DFT results

* TaScO4 [Cmmm, no. 65], +2% uniaxial strain parallel to [010]: DFT (PBEsol) (remark: without LO-TO splitting) maximum zone-center phonon frequency (no LO-TO splitting) 805 cm^-1
* Sn3Ca8GeP8 [P1, no. 1]: DFT (PBEsol) ΔE_f -0.84 eV atom⁻¹
* BiScNa2Se2S2 [P2/m, no. 10]: DFT-LDA calculated band gap 1.50 eV
* hexagonal NiSrO3: r2SCAN meta-GGA E_onset (α = 10 μm⁻¹) 2.169 eV, n at 589 nm 3.883, k at 193 nm 1.039
* Au6PdCr [C2/m, no. 12]: OFR2 (remark: doubtful: it includes the strain energy of another functional's geometry) ΔE_f -0.03 eV atom⁻¹
* NiO [I4/m, no. 87]: r2SCAN+rVV10 ρ 6.031 g/cm3, average nearest-neighbour interatomic distance 1.871 Å, unit-cell parameter a 6.687 Å, cell parameter along the c axis 3.679 Å, average Ni-site bond length (3 nearest neighbors) 1.882 Å; vs expt.: NiO (bunsenite, Fm-3m): density = 6.809 g/cm³ (X-ray)
* Bi2O3 [P31c, no. 159]: MS1 calculated lowest direct band-gap energy E_dir 1.603 eV; vs expt.: Bi2O3 (β, tetragonal, P-421c): band gap = 2.58 eV
* KRbH2S2O6 [P1, no. 1], +1.5% uniaxial strain parallel to [001]: HSE06 hybrid DFT volume per atom 15.1 A^3/atom
* Pt4Co [I4/mmm, no. 139], (001)-plane biaxial strain: -1.6%: DFT (PBEsol) unit-cell parameter a 2.677 Å, cell parameter along the c axis 19.54 Å, ρ 19.90 g/cm3, average nearest-neighbour interatomic distance 2.630 Å, shortest bond length from Co to its first coordination sphere 2.599 Å, distance from Co to its farthest first-shell neighbor 2.677 Å
* Ni4Pd3Pt [I4/mmm, no. 139]: EAM (force field) arithmetic mean of the Voigt and Reuss shear moduli 53.13 GPa, modulus of elasticity (Hill average) 144.3 GPa, elastic stiffness c11 214.5 GPa, elastic stiffness c12 141.3 GPa, elastic stiffness c13 154.1 GPa, elastic stiffness c33 201.6 GPa
* PtCo4Ti5 [P4/mmm, no. 123]: PBEsol+DMFT largest persistent d-electron local moment in the paramagnet 0.360 μ_B, instantaneous d-shell moment (maximum over sites) 1.634 μ_B, QP mass enhancement 1.460
* MnSc3Mg2S8 [R-3m, no. 166], under 1 GPa pressure: HSE06 hybrid DFT net spin moment 0.29 μB per atom
* FeZr4N2 [Cmcm, no. 63], treated as non-magnetic: HSE06 hybrid DFT calculated band gap 0.00 eV
* KHgN3O6 [R3]: DFT (PBEsol) (remark: doubtful: two programs disagree under PBEsol) calculated band gap 1.11 eV
* Cu4AgAl5 [P4/mmm], +2.4% uniaxial strain along [110]: MVS density of states within about 0.2 eV of the Fermi energy 0.275 states/eV per atom
* Al2LaSi2 [P-3m1, no. 164]: MS2 density of states within about 0.2 eV of the Fermi energy 0.384 states/eV per atom
* TiMnF6 [P-1, no. 2]: HSE06 hybrid DFT (remark: doubtful) electron effective mass m* 4.54 m_e
* CdNaF3 [R3c, no. 161], +1% uniaxial strain parallel to [11-20]: HSE06 hybrid DFT calculated band gap 5.51 eV
* In4Cu4La3 [I-43m, no. 217]: DFT-LDA density of states within about 0.4 eV of the Fermi energy 0.559 states/eV per atom
* Y3Ge7 [Cmmm], +2.4% biaxial strain in the (001) plane: r2SCAN meta-GGA distance from Ge to its farthest first-shell neighbor 3.129 Å, lattice strain Δd/d_0 of the (001) planes -2.081 %
* Zn4AuHf [F-43m, no. 216]: PET-MAD-S 1.6 (machine-learned potential) (remark: without LO-TO splitting) maximum zone-center phonon frequency (no LO-TO splitting) 293 cm^-1
* SnO2 [Fd-3m]: r2SCAN meta-GGA ρ 5.596 g/cm3, average nearest-neighbour interatomic distance 2.100 Å, unit-cell parameter a 8.944 Å, average O-site bond length (3 nearest neighbors) 2.100 Å; vs expt.: SnO2 (tetragonal, P42/mnm): density = 6950 kg/m³ (293 K)
* Ba2OHI [P-1, no. 2], ordered, space group P-1, 43% unlike pairs: r2SCAN50 calculated band gap 6.77 eV
* CuNiPdY3Si3 [P-6, no. 174]: CHGNet 0.3.0 (machine-learned potential) volume per atom 18.0 A^3/atom
* CuTa [Pm-3m, no. 221]: EAM (force field) elastic stiffness c11 157.0 GPa, elastic stiffness c12 160.9 GPa, elastic stiffness c44 98.40 GPa
* Zn6IrSrBa [P3m1, no. 156]: PET-OMat-S (machine-learned potential) (remark: doubtful: it relaxed to a cell whose proportions differ from the given one's by over 8%) bulk modulus B_0 36 GPa
* Sn2AgAuNi [P3m1, no. 156]: PBEsol+DMFT largest persistent d-electron local moment in the paramagnet 0.028 μ_B, instantaneous d-shell moment (maximum over sites) 0.939 μ_B, QP mass enhancement 1.110
* Pt2TiW [Cmmm, no. 65]: optB86b-vdW+SOC density of states within about 0.2 eV of the Fermi energy 0.635 states/eV per atom
* HgAs2 [Pna21, no. 33]: LAK electron effective mass m* 0.12 m_e
* bixbyite In2O3 [Ia-3, no. 206]: r2SCAN meta-GGA calculated band gap 1.62 eV; vs expt.: band gap = 2.8 eV (indirect)
* Cd2Cu9Ge [P4/mmm, no. 123]: r2SCAN meta-GGA ΔE_f 0.06 eV atom⁻¹
* ZnPd4La [Cmmm, no. 65]: SevenNet-0 (machine-learned potential) lowest zone-center optical phonon frequency (negative if imaginary) 24.35 cm^-1